DFT-HSE06 gives Pd6CuAu2Zn3 in Cmmm a V/N of 14.8 A^3/atom.
PET-OMAD-S (machine-learned potential) gives Al₄SbBi₃ in P4̄3m, No. 215 a V/N of 31.3 A^3/atom.
DFT-HSE06 predicts that Sc₂ZnO in R3m, No. 160 has a V/N of 15.6 A^3/atom.
optPBE-vdW predicts that Cu₂MgGeTe₄ in I4̄2m, No. 121 (at p = 4 GPa) has a V/N of 27.5 A^3/atom.